Computed values

HfZrC2 (space group R-3m) by PBEsol -> density of states within about 0.2 eV of the Fermi energy 0.149 states/eV per atom
cuprostibite (dicopper antimonide), (001)-oriented surface, 12.3 Å film by PBE -> density of states within about 0.2 eV of the Fermi energy 0.399 states/eV per atom
Fe₂CoAl (space group P4/mmm, No. 123) by PBE -> density of states within about 0.2 eV of the Fermi energy 0.934 states/eV per atom, ⟨vF⟩ 2.470 10⁵ m/s, degree of spin polarisation around EF -60.19 %, largest local spin magnetic moment μ_spin 2.036 μB
tin monophosphide (space group P3̄m1, No. 164), (112̄0)-oriented surface, 6.2 Å film by LDA (remark: doubtful) -> density of states within about 0.2 eV of the Fermi energy 0.081 states/eV per atom
NiAs-type vanadium phosphide (space group P6₃/mmc, No. 194), (101̄0)-oriented surface, 10.7 Å film by PW91 -> density of states within about 0.2 eV of the Fermi energy 0.884 states/eV per atom
palladium diarsenide (space group I4/mmm, No. 139), isolated sheet, 5 layers by rev-vdW-DF2 (remark: doubtful) -> density of states within about 0.2 eV of the Fermi energy 0.424 states/eV per atom
InSb (space group Imm2), (100) surface, 11.2 Å film by PBEsol (remark: doubtful) -> density of states within about 0.2 eV of the Fermi energy 0.442 states/eV per atom
Al2CS (space group R-3m), (11-20) surface, 4.8 Å film by PBEsol -> density of states within about 0.2 eV of the Fermi energy 0.254 states/eV per atom
AuCuSn₂, (101̄0) thin film, about 8 Å thick, with Sb for the outermost Sn by PW91 -> density of states within about 0.2 eV of the Fermi energy 0.390 states/eV per atom
MnNiAl2 (space group P4/mmm) by r2SCAN -> density of states within about 0.2 eV of the Fermi energy 0.454 states/eV per atom, ⟨vF⟩ 4.893 10⁵ m/s, degree of spin polarisation around EF 7.88 %, largest local spin magnetic moment μ_spin 2.997 μB
elemental mercury, (101) thin film, about 12 Å thick by PBE (remark: doubtful) -> density of states within about 0.2 eV of the Fermi energy 0.206 states/eV per atom
CsCl-type TiCo, (110)-oriented surface, 4.2 Å film by r2SCAN (remark: doubtful) -> density of states within about 0.2 eV of the Fermi energy 0.730 states/eV per atom, degree of spin polarisation around EF 18.88 %, largest local spin magnetic moment μ_spin 1.018 μB